When B₃PAsSb (Imm2, #44) is calculated with rSCAN, the calculated VBM–CBM gap is 0.67 eV.
We ran HSE on Cd₂Cs₂SPo₂ (C2/m, #12) (ε_[001] = +3%, uniaxial) and found that its calculated VBM–CBM gap is 1.71 eV.
When Pd7Pb (I4/mmm) is calculated with AM05, the calculated VBM–CBM gap is 0.00 eV.
We ran r2SCAN+SOC on BiCd₆Ba₂Sb (Amm2, #38) (fixed Ba₂In₆BiSb cell) and found that its calculated VBM–CBM gap is 0.00 eV.